{"compound": "gaseous SnHBr3⁻", "system": "doublet, anion of: tribromohydridotin", "method": "ωB97X-D3(BJ)", "Sn-H distance [Å]": 1.729, "Sn-Br distance (center to ligand) [Å]": 2.640, "smallest Br-Sn-Br angle [degrees]": 118, "largest Br-Sn-Br angle [degrees]": 120, "Br-Sn-H angle [degrees]": 96}
{"compound": "Si0.5Ge0.5(100)-(2×1), one H per dimer atom, with 0.8 H per nm² then replaced by Br", "system": "A = 1.23 nm² per surface cell", "method": "r2SCAN+rVV10", "remark": "from a provisional projection; one random arrangement of the alloy", "mean Br-Si ICOHP (added Br bonded to 1 Si) [eV]": -6.10, "mean Br-Si bond order ICOBI (added Br bonded to 1 Si)": 0.89}
{"compound": "the reaction MoCp(CO)2(NO)(g) + 4 H2O(g) → Mo(s) + 7 CO(g) + 13/2 H2(g) + 1/2 N2(g)", "method": "RPBE//rev-vdW-DF2", "remark": "this method missed its lab check, putting depositions too far uphill", "electronic reaction energy [eV]": 7.34, "reaction free energy with each gas at 1 bar (200 °C) [eV]": -0.09, "reaction free energy with each gas at 1 bar (300 °C) [eV]": -1.31, "reaction free energy with each gas at 1 bar (400 °C) [eV]": -2.54}
{"compound": "amorphous oxide of Ga and Zn in the atomic ratio 1:2", "system": "Zn atom (bonded to 4 O; 3.71 Å from the defect) at an O vacancy (charge 0; the missing O was bonded to 2 Ga and 2 Zn; nearest metals Ga at 1.6 Å, Ga at 1.7 Å, Zn at 2.6 Å, Zn at 2.8 Å and Zn at 3.3 Å)", "method": "HSE06 on r2SCAN geometries", "remark": "such values missed their lab check; a learned potential made the glass; includes a lasting rearrangement of the glass", "quadrupole coupling C_Q of ⁶⁷Zn [MHz]": 19.7}
{"compound": "complex between the products InCl2I and HCl of the gas-phase InCl3 + HI protolysis", "system": "spin multiplicity 1", "method": "ωB97X-D3(BJ)", "In-Cl distance (bond that the reaction breaks) [Å]": 2.78, "In-Cl Mayer bond order (bond that the reaction breaks)": 0.30, "H-I distance (bond that the reaction breaks) [Å]": 4.68, "H-I Mayer bond order (bond that the reaction breaks)": 0.00, "In-I distance (bond that the reaction forms) [Å]": 2.59, "In-I Mayer bond order (bond that the reaction forms)": 1.11}
{"compound": "4H-SiC (P63mc) with P on 2.78% of the C sites (1.3×10²¹ cm⁻³)", "system": "periodic array of neutral dopants, site beside 4 Si (hexagonal), at the undoped r2SCAN lattice, site symmetry 3m", "method": "r²SCAN", "remark": "the same calculation in HSE06 missed its lab check; another form is close in energy, and other methods may prefer it", "change from spin-orbit coupling in the optical effective mass (undoped host with as many electrons in rigid bands) [%]": 0.0}
{"compound": "zinc blende indium monoantimonide", "space_group": "F-43m", "system": "C_{In} center", "method": "DD-RSH-CAM", "remark": "an unsure finite-size correction; spin-orbit coupling matters here, and is left out; a less sure level; a lower state may be missing; this method missed its lab check", "transition level above valence band (+1/0) [eV]": 0.35, "transition level below conduction band (+1/0) [eV]": 0.08}
{"compound": "monoclinic hafnium(IV) oxide", "space_group": "P2_1/c", "system": "F_{i}–F_{i} center, charge -2, atom: O with 3 Hf at 2.06 to 2.12 Å, 1 F at 2.25 Å and 2 O at 2.46 to 2.67 Å, 2.3 Å from the defect", "method": "PBEsol ΔSCF on r2SCAN geometries", "remark": "such values missed their lab check", "core-level O 1s binding-energy shift (relative to the same site in the perfect crystal) [eV]": -0.67, "core-level O 1s binding-energy shift (relative to the mean over O's sites in the perfect crystal) [eV]": -0.91}
{"compound": "tetragonal (P4mm) BaTiO3(001) sandwiched between SrO-terminated SrRuO3(001) electrodes under short-circuit conditions", "system": "17 cation planes thick, ending in TiO2, cubic perovskite SrRuO3 strained to fit the film, abrupt single-domain model, with Zr in place of all the outermost cations at its top interface, polarized away from the top interface", "method": "r2SCAN+rVV10", "remark": "the same calculation in HSE06 missed its lab check; a band edge is near the Fermi level in r2SCAN+rVV10, so carriers may spill into the film", "electron barrier (interface that the polarization points away from) [eV]": 0.89, "electron barrier (interface that the polarization points toward) [eV]": 0.28, "hole barrier (interface that the polarization points away from) [eV]": 1.33, "hole barrier (interface that the polarization points toward) [eV]": 1.93}
{"compound": "amorphous SiO2 with 4.1 OH per nm²", "system": "reaction O-H* + Hf(NEtMe)4 → O-Hf(NEtMe)3* + HNEtMe (Hf(NEtMe)4 = tetrakis(ethylmethylamido)hafnium) at a full inhibitor layer of trimethoxy(propyl)silane (bound by Si(nPr)(OMe)3 + H* → SiC5H13O2* + CH4O; 2.8 per nm²), less one molecule per cell,, 1.45 nm² cell", "method": "rev-vdW-DF2//r2SCAN+rVV10", "remark": "not checked against measurements; crowded by its periodic images; from a constrained structure, not a true saddle; one patch of a glass that a learned potential made; the slab has a lower form", "activation barrier (from the adsorbed state) [eV]": 0.21}
{"compound": "OH-terminated amorphous Al2O3 (7.2 OH nm⁻²)", "system": "reaction O-H* + MoF6 → O-MoF5* + HF at a full inhibitor layer of butylphosphonic acid (bound by BuPO3H2 + OH* → PC4H10O3* + H2O; 5.4 per nm²), 10 Pa gas pressure, 1.11 nm² cell", "method": "transition-state theory on optB88-vdW//r2SCAN+rVV10", "remark": "not checked against measurements; from a constrained structure, not a true saddle; one patch of a glass that a learned potential made; the final products' energy is unknown; the reference layer relaxed to a lower form; the slab has a lower form; with estimated vibrations", "log10 of the net rate per site in s⁻¹, ignoring competing reactions (250 °C)": -48.8, "log10 of the net rate per site in s⁻¹, ignoring competing reactions (400 °C)": -38.2, "log10 of the net rate per site in s⁻¹, ignoring competing reactions (550 °C)": -31.4}
{"compound": "orthorhombic Ni2Si (dinickel silicide)", "space_group": "Pnma", "system": "Cl_{Si} center", "method": "PBEsol", "remark": "not checked against measurements", "formation energy relative to that of Cl's most stable site (extreme Ni-rich limit, where a native defect costs no energy) [eV]": 0.00, "formation energy relative to that of Cl's most stable site (extreme Si-rich limit, where a native defect costs no energy) [eV]": 0.72, "formation energy relative to that of Cl's most stable site (chemical potentials midway between their two extremes) [eV]": 0.00}
{"compound": "underdense amorphous InGaZnO4 of density 5.53 g/cm³", "system": "In atom (bonded to 6 O; 3.47 Å from the defect) at interstitial H (charge +1; as a hydroxyl; nearest metals Ga at 2.4 Å, Ga at 2.6 Å, Zn at 2.6 Å, Zn at 2.9 Å and Ga at 3.0 Å)", "method": "r²SCAN", "remark": "such values missed their lab check, which had only other elements; a learned potential made the glass; the sign means little, as η is near 1", "quadrupole coupling C_Q of ¹¹⁵In [MHz]": 179, "field-gradient asymmetry η": 0.94}
{"compound": "gaseous InF3(NCMe)", "system": "name: (acetonitrile)trifluoroindium", "method": "ωB97M-V//ωB97X-D3(BJ)", "remark": "not checked against measurements", "adiabatic ionization energy [eV]": 11.31, "vertical electron affinity [eV]": 0.02, "adiabatic electron affinity (the anion is in loosely held pieces) [eV]": 1.96, "anion vertical detachment energy (the anion is in loosely held pieces) [eV]": 4.23}
{"compound": "C dangling bond with three Si back bonds near the interface of SiO2 on 4H-SiC{0001} polar faces", "system": "0.8 Å into the 4H-SiC from interface 2, the C face, (000-1), of 4H-SiC against SiO2, total charge 0, reaction: among the atoms of C• + HCl, a step that breaks Cl-H and forms Si-Cl and O-H", "method": "r2SCAN+rVV10", "remark": "one path at one site in one model; not checked against measurements", "energy of the initial state relative to the neutral dangling bond alone and HCl in the gas [eV]": -0.17, "energy of the final state relative to the neutral dangling bond alone and HCl in the gas [eV]": 1.09, "reaction energy from separated reactants to separated products [eV]": 2.60}
{"compound": "orthorhombic NbNiGe", "space_group": "Pnma", "system": "relaxed using the r2SCAN functional, b the shortest axis and c the longest", "method": "r2SCAN + Boltzmann transport with a constant mean free path", "remark": "not checked against measurements", "transverse orbital magnetoresistance Δρ/ρ (averaged over three axes, with field times mean free path at 100 T nm) [%]": 2.1, "transverse orbital magnetoresistance Δρ/ρ (averaged over three axes, with field times mean free path at 1000 T nm) [%]": 43, "longitudinal orbital magnetoresistance Δρ/ρ (averaged over three axes, with field times mean free path at 100 T nm) [%]": 1.3, "longitudinal orbital magnetoresistance Δρ/ρ (averaged over three axes, with field times mean free path at 1000 T nm) [%]": 22}
{"compound": "IrO(EtCp) adsorbed on Ir(211)", "method": "rev-vdW-DF2", "remark": "this method missed its lab check", "formation energy (against Ir(s), CH4(g), H2O(g) and H2(g)) [eV]": 5.28}
{"compound": "gas-phase reaction SnBr4 + HF → SnFBr3 + HBr", "method": "r2SCAN-D4//PBE0-D3(BJ)", "remark": "not checked against measurements; the barrier from the reactants' complex may be much higher", "activation enthalpy at 298 K (one step, from separated reactants) [kJ/mol]": 53.7}
{"compound": "W (110), bare", "system": "(cyclopentadienyl)tris(dimethylamido)hafnium adsorbed on a full inhibitor layer of ethanethiol (bound by EtSH → C2H5S* + ½ H2; 6.1 per nm²), 10 Pa gas pressure, 1.48 nm² cell", "method": "transition-state theory on r2SCAN+rVV10", "remark": "not checked against measurements; with estimated vibrations", "log10 of the equilibrium fractional coverage by the intact molecule, ignoring reactions (250 °C)": -11.2}
{"compound": "gas-phase dissociative ionization e⁻ + AcOEt → OEt + CH3CO⁺ + 2 e⁻", "system": "parent molecule: ethyl acetate", "method": "ωB97M-V//ωB97X-D3(BJ)", "remark": "a structure keeps a stray imaginary mode", "thermochemical threshold energy at 0 K [eV]": 11.08}
{"compound": "orthorhombic Si2N2O (disilicon dinitride oxide)", "space_group": "Cmc2_1", "system": "F_{O}–V_{N} center, charge +1, spin 1/2, about C1 symmetry, nucleus: Si with 1 O at 1.60 Å and 2 N at 1.70 to 1.73 Å, 3.2 Å from the atom with the most spin", "method": "r2SCAN on HSE06 geometries", "remark": "this charge is never the stable one", "net spin on the atom (in its Voronoi cell) [electrons]": 0.237}
{"compound": "amorphous oxide with a metal composition of In:Ga:Zn = 1:3:2", "system": "Zn atom (bonded to 4 O at 1.89 to 2.08 Å), quenched sample no. 2, free of defects", "method": "LAK on r2SCAN geometries", "remark": "such values missed their lab check; a learned potential made the glass", "quadrupole coupling C_Q of ⁶⁷Zn [MHz]": 16.0}
{"compound": "neutral F atom interacting with a neutral As atom in vacuum", "system": "most stable electronic state found within the spin-unrestricted approach", "method": "scalar-relativistic Hartree-Fock", "remark": "unlike r2SCAN's", "net number of unpaired spins (0.15 Å apart)": 2, "net number of unpaired spins (0.2 Å apart)": 2}
{"compound": "orthorhombic YNiIn2", "space_group": "Cmcm", "system": "r2SCAN-optimized geometry with lattice parameters a < c < b", "method": "r2SCAN + Boltzmann transport with a constant mean free path", "remark": "this method missed its lab check", "ordinary weak-field Hall coefficient at 295 K (negative if electron-like) (field along a) [×10⁻¹⁰ m³/C]": 2.25, "ordinary weak-field Hall coefficient at 295 K (negative if electron-like) (field along b) [×10⁻¹⁰ m³/C]": 5.44, "ordinary weak-field Hall coefficient at 295 K (negative if electron-like) (field along c) [×10⁻¹⁰ m³/C]": 3.09, "ordinary weak-field Hall coefficient at 295 K (negative if electron-like) (averaged over directions) [×10⁻¹⁰ m³/C]": 3.59}